Calculated properties

DD-PBE0 on HSE06 geometries gives Pb on Zr's site in monoclinic ZrO2 (P21/c) (charge -1, spin 1/2, about C1 symmetry, nucleus: Zr with 7 O at 2.00 to 2.28 Å, 3.95 Å from the atom with the most spin) (remark: this charge is never the stable one) a C_Q(⁹¹Zr) of -27.8 MHz and a N↑ − N↓ in the atom's Voronoi cell of 0.010 electrons.
DFT-HSE06 predicts that C substituting for O adjacent to Sr substituting for Hf in ZrHfO4 (Pc) (polar orthorhombic phase, Hf and Zr in alternate (001) planes, charge +1, spin 1/2, on the O site with 2 Hf and 2 Zr at a mean 2.19 Å, about C1 symmetry, nucleus: Zr with 7 O at 2.01 to 2.31 Å, 3.26 Å from the atom with the most spin) (remark: this charge is never the stable one) has a C_Q(⁹¹Zr) of -42.1 MHz, a η_Q of 0.23, a N↑ − N↓ in the atom's Voronoi cell of 0.012 electrons, an integrated s spin density inside the atomic PAW sphere of 0.003 electrons, a p-projected spin magnetization within the atom's PAW sphere of 0.001 electrons and a d-projected spin magnetization within the atom's PAW sphere of 0.007 electrons.